Formula & Space group & Case & Functional & Remark & Result \\
\hline
CsKRhF$_{6}$ & P3m1 & applied [0001]–[1$\bar{1}$00] shear of +3% & DFT-r2SCAN & - & average nearest-neighbor distance 2.149 Å; shortest center-to-vertex distance in the Rh coordination polyhedron 1.921 Å; maximum distance from Rh to its first-shell neighbors 1.933 Å \\
Ti2FeIr2PdZnGa & I2_12_12_1 & under uniaxial strain of +2.4% in the [100] direction, other dimensions fixed & DFT-PBEsol & - & average nearest-neighbor distance 2.598 Å; shortest center-to-vertex distance in the Zn coordination polyhedron 2.609 Å; maximum distance from Zn to its first-shell neighbors 3.358 Å \\
Ba4MgAgSn4 & Cm & +4.5% shear strain between [100] and [010] & DFT-r2SCAN & - & average nearest-neighbor distance 3.185 Å; shortest center-to-vertex distance in the Ba coordination polyhedron 3.480 Å; maximum distance from Ba to its first-shell neighbors 4.730 Å \\
HT-copper(I) cyanide & R3m & lattice fixed to that of AgCN & r2SCAN+D3(BJ) & - & average nearest-neighbor distance 1.449 Å; mean bond length between the Cu site and its 2 nearest neighbours 2.027 Å \\
HfTiSi$_{2}$O$_{8}$ & I$\bar{4}$m2 & lattice fixed to that of HfSnSi$_{2}$O$_{8}$ & DFT-PBEsol & - & average nearest-neighbor distance 1.722 Å; mean bond length between the Ti site and its 8 nearest neighbours 2.153 Å \\
Sc$_{6}$RuSe$_{2}$ & P$\bar{6}$2m & lattice fixed to that of Sc$_{6}$RuTe$_{2}$ & DFT-r2SCAN & - & average nearest-neighbor distance 2.874 Å; mean bond length between the Se site and its 9 nearest neighbours 3.041 Å \\
Co$_{2}$NiGa & P4/mmm & lattice fixed to that of Pt$_{2}$NiGa & DFT-r2SCAN & - & average nearest-neighbor distance 2.661 Å; mean bond length between the Co site and its 12 nearest neighbours 2.693 Å \\
WV3C2N2 & P-6m2 & on the lattice of CrV3C2N2 & DFT-PBEsol & - & average nearest-neighbor distance 2.049 Å; mean bond length between the W site and its 6 nearest neighbours 2.081 Å \\
Ge$_{2}$N$_{2}$O & Cmc2$_{1}$ & +1.5% axial strain along [100] at fixed cross-section & DFT-HSE06 & - & average nearest-neighbor distance 1.782 Å; shortest center-to-vertex distance in the O coordination polyhedron 1.757 Å; maximum distance from O to its first-shell neighbors 1.757 Å \\
Mn$_{2}$GeCl$_{6}$ & C2/m & lattice fixed to that of Mn$_{2}$GeBr$_{6}$ & r2SCAN+rVV10 & - & average nearest-neighbor distance 2.579 Å; mean bond length between the Cl site and its 3 nearest neighbours 2.623 Å \\
La$_{6}$GePb$_{2}$ & Amm2 & lattice fixed to that of La$_{6}$GeSb$_{2}$ & DFT-r2SCAN & - & average nearest-neighbor distance 3.160 Å; mean bond length between the Pb site and its 9 nearest neighbours 3.410 Å \\
C$_{6}$H$_{16}$B$_{2}$Cl$_{4}$N$_{2}$ & P$\bar{1}$ & +4.5% biaxial strain in (001), no Poisson relaxation & HSE06+D3 & - & average nearest-neighbor distance 1.248 Å; shortest center-to-vertex distance in the C coordination polyhedron 1.084 Å; maximum distance from C to its first-shell neighbors 1.092 Å \\
Sb$_{8}$SeS$_{5}$ & C2/m & lattice fixed to that of Bi$_{8}$SeS$_{5}$ & r2SCAN+D3(BJ) & - & average nearest-neighbor distance 2.815 Å; mean bond length between the Sb site and its 6 nearest neighbours 3.080 Å \\
YPt$_{3}$B$_{2}$ & P6/mmm & lattice fixed to that of YRu$_{3}$B$_{2}$ & DFT-r2SCAN & - & average nearest-neighbor distance 2.326 Å; mean bond length between the Pt site and its 4 nearest neighbours 2.186 Å \\
BiPSe$_{3}$ & P2$_{1}$/m & lattice fixed to that of BiAsSe$_{3}$ & DFT-r2SCAN & - & average nearest-neighbor distance 2.549 Å; mean bond length between the P site and its 6 nearest neighbours 2.731 Å \\
SrAg$_{2}$SnS$_{3}$Se & P1 & +1.5% axial strain along [010] at fixed cross-section & DFT-HSE06 & doubtful: a control may not isolate what it is meant to, or may not be quite as described & average nearest-neighbor distance 2.528 Å; shortest center-to-vertex distance in the Sr coordination polyhedron 3.151 Å; maximum distance from Sr to its first-shell neighbors 3.557 Å \\
BiSbSe$_{3}$ & - & freestanding sheet & DFT-PBEsol & - & average nearest-neighbor distance 2.806 Å; distance between the outermost atomic planes 6.929 Å; lattice constant a 4.052 Å; b-axis lattice constant 7.040 Å; d$_{avg}$ (Se site to first-shell neighbours) 2.916 Å \\
Ni3Zn2Sn & P-3m1 & +3.6% shear strain between [11-20] and [0001] & DFT-r2SCAN & - & average nearest-neighbor distance 2.478 Å; shortest center-to-vertex distance in the Sn coordination polyhedron 2.549 Å; maximum distance from Sn to its first-shell neighbors 2.584 Å \\
Rb$_{2}$I$_{3}$Br & C2/m & lattice fixed to that of K$_{2}$I$_{3}$Br & DFT-PBEsol & - & average nearest-neighbor distance 3.085 Å; mean bond length between the Rb site and its 6 nearest neighbours 3.530 Å \\
CrAu$_{2}$Ni & I$\bar{4}$m2 & lattice fixed to that of CrPt$_{2}$Ni & DFT-PBEsol & - & average nearest-neighbor distance 2.625 Å; mean bond length between the Au site and its 12 nearest neighbours 2.653 Å \\
Ru$_{2}$IrCo$_{3}$Ni$_{2}$ & Pmmm & +1.5% biaxial strain in (001), no Poisson relaxation & DFT-PBEsol & - & average nearest-neighbor distance 2.537 Å; shortest center-to-vertex distance in the Ni coordination polyhedron 2.516 Å; maximum distance from Ni to its first-shell neighbors 2.601 Å \\
YAlPAs & Cm & lattice fixed to that of SbAlPAs & DFT-r2SCAN & - & average nearest-neighbor distance 2.542 Å; mean bond length between the Y site and its 4 nearest neighbours 2.922 Å \\
Cs$_{4}$Rb$_{2}$SbP & P$\bar{6}$m2 & lattice fixed to that of Cs$_{4}$K$_{2}$SbP & DFT-PBEsol & - & average nearest-neighbor distance 3.582 Å; mean bond length between the Rb site and its 3 nearest neighbours 3.449 Å \\
15R-silicon carbide & R3m & applied [11$\bar{2}$0]–[1$\bar{1}$00] shear of +2.25% & DFT-r2SCAN & - & average nearest-neighbor distance 1.876 Å; shortest center-to-vertex distance in the Si coordination polyhedron 1.875 Å; maximum distance from Si to its first-shell neighbors 1.894 Å \\